Computed values

Formula & Symmetry & System & Method & Remark & Result \\
\hline
triclinic BaSi$_7$P$_{10}$ & P1, #1 & Mn-on-Si substitution, site 1a at 0.41 0.3 0.74 & DFT-HSE06 & - & transition level above valence band (+2/0) 0.39 eV; transition level below conduction band (+2/0) 0.99 eV; transition level above valence band (0/-1) 0.44 eV; transition level below conduction band (0/-1) 0.94 eV; transition level above valence band (-1/-2) 1.19 eV; transition level below conduction band (-1/-2) 0.19 eV \\
tetragonal ZrSiO$_4$ & I4$_1$/amd, #141 & Si vacancy & r²SCAN with HSE06 band edges & - & transition level above valence band (+2/+1) 1.13 eV; transition level below conduction band (+2/+1) 5.31 eV; transition level above valence band (+1/0) 1.85 eV; transition level below conduction band (+1/0) 4.60 eV; transition level above valence band (0/-1) 2.44 eV; transition level below conduction band (0/-1) 4.00 eV \\
wurtzite BeO & P63mc & Li on Be's site & DFT-HSE06 & - & transition level above valence band (+1/0) 0.10 eV; transition level below conduction band (+1/0) 9.48 eV; transition level above valence band (0/-1) 0.88 eV; transition level below conduction band (0/-1) 8.69 eV \\
monoclinic Ba$_2$SiSe$_4$ & P2$_1$/m, #11 & La-on-Ba substitution, site 2e at 0.21 0.25 0.04, in the growth that favours it most & r²SCAN+rVV10 with HSE06 band edges & further charges may be stable & formation energy with Fermi level in mid gap 0.31 eV \\
rock-salt CaTe & Fm$\bar{3}$m, #225 & (210) surface plane, CaTe termination above CaTe & r²SCAN+rVV10 & - & surface energy 0.67 J/m2 \\
monoclinic HfZrO$_4$ & Pc, #7 & La-Ti pair (La$_{\mathrm{Hf}}$–Ti$_{\mathrm{Hf}}$), an ordered alloy & DFT-HSE06 & the host may rearrange around La_Hf–Ti_Hf(+2); shallow levels aren't counted & highest stable charge 2 e \\
orthorhombic Gd$_5$Y$_3$O$_{12}$ & I2$_1$2$_1$2$_1$, #24 & (101) surface plane, GdO$_2$ termination above Y$_2$O, from the bulk band edges & DFT-HSE06 & - & ionization energy 5.78 eV \\
cubic Pd$_3$In$_7$ & Im$\bar{3}$m, #229 & (111) surface plane, In termination above Pd$_3$In$_3$ & DFT-r2SCAN & - & outer atoms move out from slab middle (In) -0.36 Å \\